- TaBiO4 (110) (I4_1/amd), slab thickness = 10.5 Å: PBE E_vac − E_VBM 7.35 eV
- Ir3Pa (P4/mmm), with +2.4% equibiaxial strain applied parallel to (001): PBEsol a 4.134 angstrom, c-axis length 3.955 angstrom
- t-HfO2, Va_{O}⁰, supercell of 24 atoms, under hafnium-rich conditions: optB86b-vdW (remark: doubtful: it includes the strain energy of another functional's geometry) formation energy 0.90 eV
- Heusler ZnNi2Ge, Va_{Ge}⁰, 32-atom supercell, elemental reference states: PBEsol formation energy 1.72 eV